DFT results

As2 Co1 Ir1 Zr2 (Pm) | r2SCAN shifted to the HSE06 gap | long-wavelength refractive index: 3.93 | clamped-ion dielectric permittivity ε(∞): 15.4 | refractive index at 589 nm: 4.88 | birefringence in the long-wavelength limit: 0.023 | birefringence at a wavelength of 589 nm: 0.177 | direct absorption edge (α = 1 μm⁻¹): 1.87 eV
As1 O6 Rb1 W1 (P312) | r2SCAN shifted to the HSE06 gap | long-wavelength refractive index: 1.90 | clamped-ion dielectric permittivity ε(∞): 3.60 | refractive index at 589 nm: 1.95 | birefringence in the long-wavelength limit: 0.148 | birefringence at a wavelength of 589 nm: 0.170 | Abbe no.: 23